DFT results

DFT (LDA) run on ruthenium cobalt nickel silicide (RuCoNiSi6) (P3m1, no. 156), +1.5% (0001) biaxial strain finished: calculated electronic band gap = 0.00 eV